Simulation summary

crystal; symmetry; functional; remark; formation energy [eV/atom]
AgBSe2; No. 12; GAM; -; 0.1
HfMo2C3; No. 164; r2SCAN; -; -0.3
Co2Zn2Si; No. 164; r2SCAN; -; -0.1
Zr2TiRh; P4/mmm; r2SCAN; -; -0.4
Ta3OsRu2Fe3Zn3; No. 44; BLYP; doubtful: it includes the strain energy of another functional's geometry; -0.1
Bi2AsP5S12; No. 6; MS1; doubtful: it includes the strain energy of another functional's geometry; 0.0
In4AlAsSb4; No. 160; rMS-RPBEl; doubtful: it includes the strain energy of another functional's geometry; -0.1
Ru2PtAl3; Cmmm; mBEEF; doubtful: it includes the strain energy of another functional's geometry; -1.1